Calculated properties

amorphous Sb21Ge16Se40S23 / r2SCAN+rVV10 (remark: a learned potential made the glass) / density (d) 4.265 g cm⁻³ / Young's modulus E 17.5 GPa / average coordination number 2.54 / avg. bond length 2.450 angstrom / ΔE_form -0.223 eV per atom
a-InGeSnSiOx (In:Ge:Sn:Si = 43:22:19:16) / r2SCAN with HSE06's shift (remark: a learned potential made the glass) / calculated optical gap E_opt from Tauc extrapolation 2.91 eV / refractive index at 633 nm 1.923
amorphous aluminum silicon oxide (Si/(Al+Si) = 0.14) / r2SCAN with HSE06's shift (remark: a learned potential made the glass) / calculated optical gap E_opt from Tauc extrapolation 5.73 eV / refractive index at 633 nm 1.665
a-Si0.789N0.211:H (29 at.% H, 2.368 g/cc) / r2SCAN+rVV10 (remark: a learned potential made the glass) / Young's modulus E 105 GPa / average coordination number 3.80 / avg. bond length 2.106 angstrom / ΔE_form -0.108 eV per atom / hydrostatic pressure P 5.7 GPa
a-AlHfTiOx (Al:Hf:Ti = 66:21:13) / DFT (r2SCAN) (remark: a learned potential made the glass) / static dielectric constant 12.9
a-GeTeSe (atomic ratio Ge:Te:Se = 25:50:25) / r2SCAN with HSE06's shift (remark: a learned potential made the glass; this method failed a lab check: Tauc gap, between like materials) / calculated optical gap E_opt from Tauc extrapolation 0.865 eV
Fe–Co–Nb metallic glass (49 at.% Fe, 40 at.% Co and 11 at.% Nb) / DFT (r2SCAN) (remark: a learned potential made the glass) / density (d) 8.299 g cm⁻³ / average coordination number 12.8 / avg. bond length 2.616 angstrom / ΔE_form 0.0718 eV per atom
a-Si-Y-O-N (cation ratio Si:Y = 72:28, N/(N+O) = 0.48) / DFT (r2SCAN) (remark: a learned potential made the glass) / static dielectric constant 10.5